Formula; Space group; Theory; V/N [Å³ per atom]
K2PdSe2; Cmc21; MACE-MPA-0 (machine-learned potential); 29.0
Co2WSi3; P-4m2; r2SCAN meta-GGA; 13.4
Sc3Pt; Cmcm; DFT (PBEsol); 21.0
Zr6RuTeSe; P-6, hexagonal; HSE06 hybrid DFT; 20.5